* monoclinic HfO2, (Ba_Hf–Ta_Hf) defect complex, total spin moment of 1 μB in the +2 charge state and 0 μB in the +1 charge state: HISS + one-dimensional multiphonon theory with HSE06 coupling (remark: the host also self-traps holes; such values missed their lab check badly, and real capture can be far faster) direct non-radiative multiphonon capture cross-section for holes at 300 K, defect initially in charge state +1 1.1e-16 cm²
* wurtzite GaN, (Sn_Ga–v_Ga) defect complex, charge 0, spin 1, about Cs symmetry, nucleus: N with 3 Ga at 1.87 to 1.88 Å, 3.51 Å from the atom with the most spin: r²SCAN on HSE06 geometries ¹⁴N quadrupole coupling constant e²qQ/h -1.60 MHz, net spin within the atom's Voronoi cell 0.092 electrons